ZnSiO3 (Ibam) | r²SCAN | B 32.3 GPa [measured: ZnSiO3 (ilmenite): bulk modulus 216 GPa (K' assumed 4, static compression XRD)]